Simulation summary

[r²SCAN] Mg3Na2Cl8 [R-3m, no. 166]: optical permittivity ε_opt = 2.54, wavenumber of the softest optical phonon = 93 cm^-1, top of the phonon spectrum at Γ with the LO–TO correction applied = 376 cm^-1, frequency of Na vibrating in phase with its periodic images = 152 cm^-1
[r²SCAN] MgBaH4 [Cmcm, no. 63]: optical permittivity ε_opt = 4.18
[r²SCAN] InF3 [Imma, no. 74]: optical permittivity ε_opt = 2.12, lowest optical phonon frequency ω_opt(Γ) = -43 cm^-1, top of the phonon spectrum at Γ with the LO–TO correction applied = 618 cm^-1
[r²SCAN] ordered CuPSe0.5S0.5 [Cc, no. 9]: optical permittivity ε_opt = 12.04, lowest optical phonon frequency ω_opt(Γ) = 68 cm^-1, top of the phonon spectrum at Γ with the LO–TO correction applied = 473 cm^-1, reciprocal effective permittivity for polarons (1/ε∞ − 1/ε0) = 0.0072
[r²SCAN] Tl2ZrP2O8 [P-3, no. 147]: optical permittivity ε_opt = 3.24, wavenumber of the softest optical phonon = 40 cm^-1, top of the phonon spectrum at Γ with the LO–TO correction applied = 1148 cm^-1, highest principal index of refraction = 1.81, maximum principal-axis Born charge Z* for Zr = 5.92 e
[HSE] Li3BrF6 [Cm, no. 8]: optical permittivity ε_opt = 2.19, lowest optical phonon frequency ω_opt(Γ) = 77 cm^-1, top of the phonon spectrum at Γ with the LO–TO correction applied = 655 cm^-1
[r²SCAN] GaLuF6 [R-3, no. 148]: optical permittivity ε_opt = 2.11, lowest optical phonon frequency ω_opt(Γ) = 100 cm^-1, top of the phonon spectrum at Γ with the LO–TO correction applied = 635 cm^-1
[r²SCAN] HfBa2O4 [Pnma, no. 62]: optical permittivity ε_opt = 3.14, lowest optical phonon frequency ω_opt(Γ) = 21 cm^-1, top of the phonon spectrum at Γ with the LO–TO correction applied = 722 cm^-1
[r²SCAN] V2UO8 [Pnma, no. 62]: optical permittivity ε_opt = 4.41
[r²SCAN] TiBaF6 [R-3m, no. 166]: optical permittivity ε_opt = 2.53, lowest optical phonon frequency ω_opt(Γ) = -38 cm^-1, top of the phonon spectrum at Γ with the LO–TO correction applied = 686 cm^-1
[GGA-PBEsol] Na3SbS4 [I-43m]: optical permittivity ε_opt = 5.08, lowest optical phonon frequency ω_opt(Γ) = 61 cm^-1, top of the phonon spectrum at Γ with the LO–TO correction applied = 384 cm^-1, frequency of Na vibrating in phase with its periodic images = 131 cm^-1
[r²SCAN] RbAgBi2O4 [C2/m]: optical permittivity ε_opt = 4.31, wavenumber of the softest optical phonon = 33 cm^-1, top of the phonon spectrum at Γ with the LO–TO correction applied = 587 cm^-1
[r²SCAN] VTi2SrNaSiO10 [C2, no. 5]: optical permittivity ε_opt = 4.31, lowest optical phonon frequency ω_opt(Γ) = 68 cm^-1, top of the phonon spectrum at Γ with the LO–TO correction applied = 977 cm^-1, average frequency ω_avg of the polar lattice vibrations = 162 cm^-1
[r²SCAN] AuRb2ICl6 [Cmmm, no. 65]: optical permittivity ε_opt = 3.05
[r²SCAN] zircon-type ScVO4 [I41/amd]: optical permittivity ε_opt = 4.66, lowest optical phonon frequency ω_opt(Γ) = 104 cm^-1, top of the phonon spectrum at Γ with the LO–TO correction applied = 975 cm^-1
[r²SCAN] NaK2B3O6 [C2/c, no. 15]: optical permittivity ε_opt = 2.34, wavenumber of the softest optical phonon = 82 cm^-1, top of the phonon spectrum at Γ with the LO–TO correction applied = 1557 cm^-1, reciprocal effective permittivity for polarons (1/ε∞ − 1/ε0) = 0.250